Calculated properties

bare (111)-oriented iridium surface, ordered monolayer of the carboxylic acid C7H6O2 (R-COOH → RCOO* + ½ H2, R = phenyl) / optB88-vdW on rev-vdW-DF2 geometries (remark: not checked against measurements; a thicker slab probably binds a little more strongly; a small difference, which magnifies errors) / reaction energy per added molecule (on going from 3.93 to 4.49 per nm², negative if favourable) -1.0 eV / reaction energy per added molecule (on going from 4.49 to 5.24 per nm², negative if favourable) -1.2 eV
SiH3SiH2SiH2 adsorbed on Si-terminated IrSi(011) (axes b < a < c) precovered with 2.5 CH2CHCH2 per nm², 1.57 nm² cell / RPBE//rev-vdW-DF2 (remark: the same calculation in rev-vdW-DF2 missed its lab check on clean surfaces; the layer rearranges into a higher form than its reference, and a lower one may exist; an adsorbate has partly split; an adsorbed state may be short-lived) / formation energy (against SiH4(g) and H2(g)) 0.50 eV / change in adsorption energy from the clean surface (positive if weaker) 1.46 eV
gaseous B(SiH3)2, name: bis(silyl)boron / binary-encounter-Bethe (BEB) theory on G0W0 levels//ωB97X-D3(BJ) (remark: not checked against measurements) / total electron-impact ionization cross section at 8 eV 0.0284 Å² / total electron-impact ionization cross section at 10 eV 0.349 Å² / total electron-impact ionization cross section at 12 eV 0.758 Å² / total electron-impact ionization cross section at 15 eV 2.50 Å² / total electron-impact ionization cross section at 20 eV 5.65 Å² / total electron-impact ionization cross section at 30 eV 9.59 Å²
reactant complex of the gas-phase oxidative addition CuCp + HI → CuHCpI, singlet spin state / ωB97M-V//ωB97X-D3(BJ) (remark: not checked against measurements) / enthalpy at 298 K relative to the separated reactants -82.4 kJ/mol
lanthanum disilicide [I4$_{1}$/amd], Si randomly substituted for La, 19% of La sites, equivalent to 6.2 per 100 total lattice sites / PBEsol (remark: many defects may have changed form on relaxing; not fully relaxed) / typical distance from La to the nearest La 4.03 Å / typical distance from La to the nearest Si 3.09 Å / typical distance from Si to the nearest Si 2.35 Å
InAs (F-43m) with 6.25% of the In atoms replaced by Ca (1.1×10²¹ cm⁻³), neutral dopants in a periodic supercell, lattice constants fixed at the undoped r2SCAN+rVV10 values, without SOC / r²SCAN (remark: not checked against measurements) / band velocity relative to the undoped band's (corrected for the array's band folding, at the Fermi surface) 0.75 / spectral weight kept by the unfolded band (at the Fermi surface) 81 % / share of the band on Ca (at the Fermi surface) 3.7 % / share of the band on the replaced atom before doping (at the Fermi surface) 1.7 %
inward hopping of O at the Ru (10-10) facet, O coverage 10.1 nm⁻² (7 per cell), least strongly bound atom, lowest-energy adsorption site → lowest-energy subsurface site (depth ≤ 2.15 Å), others stay on the surface / rev-vdW-DF2 + harmonic transition-state theory (remark: not checked against measurements; a lower route may have been missed; the saddle leads to a state with another adatom moved) / log10 of the rate constant in s⁻¹ (200 °C) -17.3 / log10 of the rate constant in s⁻¹ (300 °C) -12.1 / log10 of the rate constant in s⁻¹ (400 °C) -8.4
a-InGaO (In:Ga = 2:1), O atom (neighbours Ga at 1.94 Å (which has 5 O), In at 2.13 Å (6 O), In at 2.23 Å (6 O), In at 2.27 Å (6 O)), quenched, defect-free, sample ID 3 / r2SCAN ΔSCF (remark: not checked against measurements; a learned potential made the glass) / core-level O 1s binding-energy shift (relative to its element's mean in the defect-free film) 0.29 eV
silicon, complex of a substitutional antimony dopant and a substitutional gold dopant, charge 0, spin 1, about C3v symmetry, nucleus: Au with 3 Si at 2.39 to 2.40 Å and 1 Sb at 2.62 Å, part of the defect and with the most spin / HSE06 (remark: transition-metal guests' couplings missed their lab check; the ground state is unsure; the orbital term is left out, and may be large) / principal ¹⁹⁷Au hyperfine value (smallest in size) -36.3 MHz / principal ¹⁹⁷Au hyperfine value (middle in size) -36.3 MHz / principal ¹⁹⁷Au hyperfine value (largest in size) -69.2 MHz / core-polarization part of the isotropic ¹⁹⁷Au hyperfine coupling -3.60 MHz
2H-MoTe2 (P63/mmc) with F on 2.08% of the Te sites (5.4×10²⁰ cm⁻³), bulk layered crystal, periodic array of neutral dopants, at the undoped r2SCAN+rVV10 lattice, site symmetry m, no spin-orbit coupling / r2SCAN on r2SCAN+rVV10 geometries (remark: not checked against measurements; another form is close in energy, and other methods may prefer it) / share of the conduction band edge on F 0.7 % / spin splitting of the conduction band edge (minority minus majority) -0.001 eV
rock-salt MgO with 2 Cd for Mg in 16 formula units, one quasi-random cell, stress-free, space group Fmmm, pseudocubic axes a ≤ b ≤ c, single domain at 0 K and fixed strain / LDA (remark: not checked against measurements; r2SCAN+rVV10 misses the rise in permittivity seen in real (Be,Mg)O films) / permittivity between fields of ±1 MV/cm (along c) 11.7 / polarization induced by 1 MV/cm (along c) 0.95 μC/cm² / energy density stored at 1 MV/cm (along c) 0.47 J/cm³
reaction Pt(CH3)2(cod)* + O* → Pt(CH2)(CH3)(cod)* + OH* on Pt(111), cod: 1,5-cyclooctadiene / harmonic transition-state theory on optB88-vdW//rev-vdW-DF2 (remark: the same calculation in rev-vdW-DF2 missed its lab check on barriers; a lower path, on which other bonds change too, may exist; a much lower path may exist) / log10 of the forward rate constant in s⁻¹ (200 °C, per site at unit coverages) -3.2 / log10 of the forward rate constant in s⁻¹ (300 °C, per site at unit coverages) -0.4 / log10 of the forward rate constant in s⁻¹ (400 °C, per site at unit coverages) 1.6
SiO$_{2}$/Si$_{3}$N$_{4}$, interstitial O (charge -2; 3.2 Å into the amorphous Si3N4 from the interface; nearest its centre are O at 0.0 Å, Si at 1.6 Å and Si at 1.7 Å) in a stack / PBEsol on HSE06 geometries (remark: atoms' shifts narrowly missed their lab check; one small model of the interface; not converged with the cell's size) / initial-state N 1s binding-energy shift caused by the defect (one atom 2.7 Å from the defect's centre, the higher in value of 2 sorts there) -1.14 eV / initial-state N 1s binding-energy shift caused by the defect (one atom 2.8 Å from the defect's centre) -1.07 eV / initial-state Si 2p binding-energy shift caused by the defect (one atom 2.8 Å from the defect's centre) -1.59 eV / initial-state O 1s binding-energy shift caused by the defect (one atom 3.0 Å from the defect's centre) -0.89 eV / initial-state Si 2p binding-energy shift caused by the defect (one atom 3.0 Å from the defect's centre, the lower in value of 2 sorts there) -0.88 eV / initial-state Si 2p binding-energy shift caused by the defect (one atom 3.0 Å from the defect's centre, the higher in value of 2 sorts there) -0.82 eV
the reaction SiH3CH3* → SiH2CH3* + H* on Si-terminated C54-TiSi2(111) precovered with 1.7 C6H6 per nm², 1.82 nm² cell / r2SCAN+rVV10//rev-vdW-DF2 (remark: the same calculation in rev-vdW-DF2 missed its lab check on clean surfaces' barriers; it binds differently on the clean surface; the clean surface's cell may differ in width; the clean surface's value is doubtful) / energy of the transition state less that on the clean surface, both relative to the gas 0.02 eV
elementary step CO$_{2}$* → CO* + O* on CoAl(110) (Al/Co termination) precovered with 6.6 CO nm⁻², surface cell area 0.91 nm² / harmonic transition-state theory on RPBE//rev-vdW-DF2 (remark: the layer rearranges into a higher form than its reference, and a lower one may exist; any barrier to entering the layer is left out) / log10 of the reaction probability per collision from the gas (300 °C, if the layer doesn't block it) -9.4
a-GaZnO (Ga:Zn = 1:2), O atom (bonded to 2 Ga and 1 Zn; 3.45 Å from the defect) at an O vacancy with one H 4.0 Å away (charge -1; as H on metal; the missing O was bonded to 1 Ga and 2 Zn; the metals nearest to the vacant site are Zn at 1.4 Å, Zn at 1.7 Å, Ga at 2.1 Å, Ga at 3.1 Å and Zn at 3.2 Å) / r²SCAN (remark: such values missed their lab check; a learned potential made the glass; metals trap two of the electrons, and in HSE06 such forms are almost never as stable as charge +1) / quadrupole coupling C_Q of ¹⁷O 5.32 MHz / field-gradient asymmetry η 0.56